According to DFT (r2SCAN), the (10-1) surface of 2-MnP4 (P-1) (ending in P over P and Mn) has a surface energy γ of 2.33 J/m2.

According to hybrid DFT (HSE06), a F substitutional on O adjacent to a H interstitial in wurtzite BeO has a defect magnetic moment μ in the q = +2 state of 0 μB, a defect magnetic moment μ in the q = 0 state of 0 μB and a defect magnetic moment μ in the q = -2 state of 0 μB.

According to r2SCAN with HSE06 band edges, a C substitutional on P in zincblende GaP (F-43m) (in the growth limit that most favours this defect) has a defect formation energy of the 0 charge state for E_F at the valence band edge of 2.30 eV and a defect formation energy of the -1 charge state for E_F at the valence band edge of 2.36 eV.

According to DFT (r2SCAN), the (110) surface of A15 Cr3Ge (terminated by a half-occupied layer of Cr over Ge) has a work function Φ of 4.28 eV.

According to DFT (r2SCAN), the (110) surface of Al16 Ru7 Zr6 (Fm-3m) (terminated by a half-occupied layer of Al over 2 Zr and, on the other side, terminated by a half-occupied layer of Al over Zr2Ru3Al8) has an averaged surface energy E_surf of 2.04 J/m2 and an average of the principal surface stresses (mean of both faces, tension positive) of 2.1 N/m.

According to r2SCAN+rVV10 with HSE06 band edges, Se on Si's site in SiSe2 (I-42d) (in the growth that favours it most) has a midgap formation energy of 1.57 eV.

According to r2SCAN with HSE06 band edges, a Nd substitutional on Bi in Bi2 F2 O9 Rb2 Se3 (Cm) (Wyckoff 2a (0.12, 0, 0.52), at the chemical potential limit that most favors the defect) (remark: further charges may be stable; Its formation energy is below zero at every Fermi level, so either the crystal takes up this defect in bulk, or a competing phase that would limit it isn't listed) has a midgap formation energy of -0.26 eV.

According to r2SCAN+rVV10, Ba1 P1 Zr1 (P4/nmm) has a formation enthalpy of -1.04 eV per atom.

According to r2SCAN with HSE06 band edges, a H interstitial in Cd1 Mg1 O2 (R3m) has a (+1/0) CTL above the VBM of 2.12 eV and a (+1/0) CTL below the CBM of 0.06 eV.

According to r2SCAN with HSE06 band edges, interstitial O in Al1 Ba2 Nb1 O6 (Fm-3m) has an emission FWHM at 300 K for hole capture in charge state -1 of 0.85 eV.

According to DFT (r2SCAN), Fe migration by the interstitial mechanism in In2O3 (Ia-3) (bixbyite, charge +2, unpaired electrons: 4) has a migration barrier for 3D diffusion of 0.70 eV.

According to DFT (r2SCAN), the (010) surface of B2 Ir2 Sr1 (Fddd) (terminated by B over SrIr2) has a displacement of surface boron atoms away from the middle of the slab of -0.27 Å.

According to DFT (r2SCAN), the (10-11) surface of Al2(SeO3)3 (P63/m) (ending in half a plane of O over Se, from the bulk band edges) has an ionization energy of 7.46 eV.

According to DFT (r2SCAN), the (100) surface of In4 Ni1 Sr1 (Cmcm) (terminated by In4 Ni1 Sr1 over In4 Ni1 Sr1) has a surface energy γ of 0.81 J/m2.

According to DFT (r2SCAN), the (111) surface of P2 Rh3 (P-4m2) (terminated by P over Rh) has a work function Φ of 4.87 eV.

At the DFT (r2SCAN) level, the (001) surface of Mg1 Sn3 Sr2 Zn4 (P-4m2) (terminated by Sr over Sn) shows a work function Φ of 2.21 eV.